HSE06 gives K2HgSiSSe3 [Cm] a mean distance from the K site to its 4 nearest neighbours of 3.242 Å.